Calculated properties

Formula & Functional & Remark & Result \\
\hline
YI$_3$ (0001)/GaP (111)A junction, lattice match 2 & r2SCAN+rVV10 & - & work of separation (WoS) 0.446 J/m^2; closest atomic contact across the interface 2.53 Å; interface dipole (ID) 0.236 eV \\
P63/mmc GaSe(0001) on Pm-3m SrTiO3(100) & r2SCAN+rVV10 & - & work of separation (WoS) 0.330 J/m^2; closest atomic contact across the interface 3.14 Å; interface dipole (ID) -0.146 eV \\
ScNiSb (110)/InP (110) junction & r2SCAN+rVV10 & - & work of separation (WoS) 2.14 J/m^2; closest atomic contact across the interface 2.26 Å; interface dipole (ID) -0.176 eV \\
Mo$_3$Ga (111)/BaMg$_2$As$_2$ (0001) junction & r2SCAN+rVV10 & this method failed a lab check: work of separation & work of separation (WoS) 2.19 J/m^2 \\
AgScO$_2$ (0001)/PtF$_4$ (100) junction, lattice match 2 & r2SCAN+rVV10 & - & work of separation (WoS) 1.37 J/m^2; closest atomic contact across the interface 2.22 Å; interface dipole (ID) -5.79 eV \\
ThOSe (001)/SrTiO$_3$ (100) junction & r2SCAN+rVV10 & - & work of separation (WoS) 0.605 J/m^2; closest atomic contact across the interface 2.84 Å; interface dipole (ID) -0.778 eV \\
InGaP$_2$ (100) [zincblende (110)]/Ba$_2$ZrO$_4$ (001) junction & r2SCAN+rVV10 & - & work of separation (WoS) 0.590 J/m^2; closest atomic contact across the interface 1.84 Å; interface dipole (ID) 2.61 eV \\
Nb$_2$O$_5$ (111)/TeO$_3$ (01-12) junction & r2SCAN+rVV10 & - & work of separation (WoS) 1.68 J/m^2; closest atomic contact across the interface 1.86 Å; interface dipole (ID) -1.81 eV \\
MgGeAs$_2$ (100)/hexagonal MoTe$_2$ (0001) junction & r2SCAN+rVV10 & - & work of separation (WoS) 0.289 J/m^2; closest atomic contact across the interface 3.13 Å; interface dipole (ID) 0.194 eV \\
β-W (100)/Bi$_2$MgO$_6$ (100) junction & r2SCAN+rVV10 & this method failed a lab check: work of separation & work of separation (WoS) 5.80 J/m^2 \\
bilayer Nb$_2$SiTe$_4$ & r2SCAN+rVV10 & this method failed a lab check: work of separation & reversible work of separation per unit interface area 0.320 J/m^2 \\
Si (110)/BeTe (110) junction & r2SCAN+rVV10 & - & work of separation (WoS) 1.82 J/m^2; closest atomic contact across the interface 2.22 Å; interface dipole (ID) 0.611 eV \\
Zr$_2$Si (001)/Cu (100) junction, lattice match 3 & r2SCAN+rVV10 & - & work of separation (WoS) 3.41 J/m^2; closest atomic contact across the interface 2.62 Å; contact potential V$_c$ -0.359 eV \\
Na (100)/Pt$_2$Si$_3$ (10-10) junction, lattice match 2 & r2SCAN+rVV10 & - & work of separation (WoS) 1.52 J/m^2; closest atomic contact across the interface 2.95 Å; contact potential V$_c$ -2.33 eV \\
Fm-3m PbS(100) on P4/nmm NdSF(001) & r2SCAN+rVV10 & - & work of separation (WoS) 0.356 J/m^2; closest atomic contact across the interface 3.14 Å; interface dipole (ID) -0.153 eV \\
LaOBr (001)/CaS (100) junction & r2SCAN+rVV10 & - & work of separation (WoS) 0.467 J/m^2; closest atomic contact across the interface 3.00 Å; interface dipole (ID) 0.244 eV \\
P4/mmm TiAl(001) on C2/m Ga4GeO8(20-1) & r2SCAN+rVV10 & this method failed a lab check: work of separation & work of separation (WoS) 1.69 J/m^2 \\
Pt (100)/ThSe (100) junction & r2SCAN+rVV10 & - & work of separation (WoS) 3.91 J/m^2; closest atomic contact across the interface 2.58 Å; contact potential V$_c$ 3.14 eV \\
In (001)/CoPt (101) junction, lattice match 3 & r2SCAN+rVV10 & - & work of separation (WoS) 2.36 J/m^2; closest atomic contact across the interface 2.65 Å; contact potential V$_c$ -1.15 eV \\
AlAs (110)/SrTiO$_3$ (110) junction & r2SCAN+rVV10 & - & work of separation (WoS) 1.67 J/m^2; closest atomic contact across the interface 1.82 Å; interface dipole (ID) 1.64 eV \\
Pm-3m CoGa(110) on Fm-3m Pd(110) & r2SCAN+rVV10 & - & work of separation (WoS) 3.75 J/m^2; closest atomic contact across the interface 2.58 Å; contact potential V$_c$ 0.120 eV \\
Bi$_2$Te$_2$S (0001)/KSmS$_2$ (0001) junction & r2SCAN+rVV10 & - & work of separation (WoS) 0.230 J/m^2; closest atomic contact across the interface 3.64 Å; interface dipole (ID) 1.47 eV \\
Cu (111)/Hf$_5$Si$_3$ (0001) junction & r2SCAN+rVV10 & - & work of separation (WoS) 3.52 J/m^2; closest atomic contact across the interface 2.29 Å; contact potential V$_c$ 1.62 eV \\
Co$_2$B (101)/GaP (110) junction & r2SCAN+rVV10 & this method failed a lab check: work of separation & work of separation (WoS) 2.35 J/m^2 \\